{"formula": "C2H4P4", "sg": "Cc", "xc": "HSE06+D3", "shortest P–neighbor distance in the first coordination shell [Å]": 1.405, "maximum first-shell bond length around phosphorus [Å]": 2.098}
{"formula": "HfZr5C6", "sg": "P6/mmm", "xc": "r2SCAN+D3(BJ)", "formation energy from the elements [eV per atom]": -0.24}